First-principles data

r²SCAN+rVV10 predicts that layered LiVO2 has an E_form of -2.59 eV atom⁻¹.
r2SCAN gives Co4 Fe1 Ga2 Mo1 in I41/amd, #141 an E_form of -0.17 eV atom⁻¹.
HSE06 gives Cr3 F20 Fe1 Mn4 in P-1, #2 an E_form of -2.93 eV atom⁻¹.
r2SCAN gives EuTcB4 in Cmmm an E_form of -0.50 eV atom⁻¹.
optB86b-vdW gives Br8 Lu2 Sn1 in C2/m, #12 an E_form of -1.51 eV atom⁻¹.
r2SCAN predicts that K3NiSiO5 in C2/m has an E_form of -2.02 eV atom⁻¹.
PBE predicts that C1 Fe7 Zn1 in I-4m2, #119 has an E_form of 0.05 eV atom⁻¹.
r2SCAN predicts that B4 Si1 V3 in P-6m2, #187 has an E_form of -0.72 eV atom⁻¹.
r2SCAN predicts that Al8 Re4 Y1 in I4/mmm, #139 has an E_form of -0.41 eV atom⁻¹.
r2SCAN gives B4 Co4 Lu1 in P42/nmc, #137 (spin polarization neglected) an E_form of -0.43 eV atom⁻¹.
PBE gives I1 Lu1 O1 in P4/nmm, #129 an E_form of -2.62 eV atom⁻¹.
r2SCAN gives Li1 Mg2 P1 S1 in P3m1, #156 an E_form of -1.15 eV atom⁻¹.